DFT results

Compound, Space group, System, Theory, Remark, Result
Ba₇OTe₆, R3̄, -, r2SCAN+rVV10, -, calculated E_g 1.8 eV
(310)-oriented RuS₄Sc₅ surface, I4/m, -, RPBE, -, energy of nitrogen adsorption with the revised Perdew–Burke–Ernzerhof (RPBE) functional -1.49 eV
DyMgNaSe₃, P2₁/c, -, DFT (r2SCAN), -, compression modulus 46 GPa
Cu₄Ir₅Pt₆, P3m1, -, DFT (r2SCAN), -, ΔH_f -0.1 eV per atom
As₂GeO₇, P1, -, r2SCAN+rVV10, -, net magnetic moment μ 0.0 Bohr magnetons per atom
BGO (Bi₄Ge₃O₁₂), -, -, DFT (r2SCAN), -, ΔH_f -1.6 eV per atom
Sr3AgAsO6, R-3c, (11-23) surface, DFT (r2SCAN), may be polar, surface energy per unit area 1.1 J m-2
N₁₅Zr₁₃, P1̄, -, DFT (r2SCAN), -, modulus of rigidity (G) 151 GPa; elastic modulus 371 GPa